Calculated properties

Q: What does DFT (r2SCAN) give for KBiSe2 (R-3m) (temperature: 300, doping: 20)?
A: The complexity factor with 10²⁰ electrons per cm³ at 300 K is 1.5, the ratio of the best axis's peak power factor with electrons at 300 K to the worst axis's at that doping is 18.3, the complexity factor with 10²⁰ holes per cm³ at 300 K is 11.4 and the ratio of the best axis's peak power factor with holes at 300 K to the worst axis's at that doping is 20.7.

Task: estimate the DFT (r2SCAN) result for SnGeI4 (P2_1) (temperature: 300, doping: 20).
Answer: complexity factor with 10²⁰ electrons per cm³ at 300 K 16.3, ratio of the best axis's peak power factor with electrons at 300 K to the worst axis's at that doping 265.1, complexity factor with 10²⁰ holes per cm³ at 300 K 3.8 and ratio of the best axis's peak power factor with holes at 300 K to the worst axis's at that doping 18.8